amorphous Ga-Zn oxide (Ga:Zn = 1:5), Zn atom (neighbours O at 1.90, 1.91 and 1.98 Å; nearest metal Zn at 3.03 Å; 3.19 Å from the defect) at interstitial H (charge +1; as a hydroxyl; nearest metals Zn at 2.5 Å, Zn at 2.6 Å, Zn at 2.6 Å, Zn at 2.7 Å and Zn at 2.7 Å) / r2SCAN ΔSCF (remark: not checked against measurements; a learned potential made the glass; includes a lasting rearrangement of the glass; without the cell's charged background, about 0.2 eV higher per unit of positive charge) / core-level Zn 2p binding-energy shift (relative to its element's mean in the defect-free film): 0.75 eV